First-principles data

formula; space group; case; theory; dilatation normal to the fault plane [Å]; change in electron potential energy across the fault in the direction of the cation face [eV]
AlSb (aluminum antimonide); No. 216; intrinsic stacking fault (ISF) on (111), stretched by 3% perpendicular to the plane, with the work term for that constant stress included; r²SCAN; 0.022; 0.004
GaN; P63mc; I2 stacking fault on (0001); r²SCAN; 0.009; -0.191